DFT results

PtGe₃Ni₂Si₃ (Amm2), at p = 8 GPa by DFT-LDA (remark: doubtful) => density of electronic states g(E) within roughly 0.2 eV on either side of the Fermi level 0.374 states/eV per atom